Compound & Case & Functional & Remark & Result \\
\hline
BaZrO$_3$ in the perovskite structure with 1 vacant Ba site and 1 vacant O site for every 8 formula units & lowest-total-energy arrangement found, relaxed lattice and positions, Amm2, c ≥ b ≥ a in pseudocubic axes & DFT (PBEsol) & not checked against measurements; includes local shifts around the defects & mean polar off-centring of zirconium along the a axis 0.026 angstrom; average polar displacement of Zr along b 0.026 angstrom; mean polar off-centring of zirconium along the c axis 0.000 angstrom; ionic polarization calculated from formal charges 6.1 μC/cm2 \\
perovskite BaZrO$_3$ with 2 substitutional Y_Zr and 1 V_O in 8 formula units & lowest-energy arrangement found, fully relaxed cell, space group Pmm2, pseudocubic a ≤ b ≤ c & DFT (PBEsol) & not checked against measurements; includes local shifts around the defects & mean polar off-centring of zirconium along the a axis 0.000 angstrom; average polar displacement of Zr along b 0.027 angstrom; mean polar off-centring of zirconium along the c axis 0.000 angstrom \\
perovskite BaZrO$_3$ with 1 La_Ba and 1 Li_Ba substitutions in 8 formula units & min-energy config. found, stress = 0, SG Pm, axes a$_{pc}$ ≤ b$_{pc}$ ≤ c$_{pc}$ & DFT-LDA & not checked against measurements; includes local shifts around the defects & mean polar off-centring of zirconium along the a axis 0.000 angstrom; average polar displacement of Zr along b 0.020 angstrom; mean polar off-centring of zirconium along the c axis 0.035 angstrom \\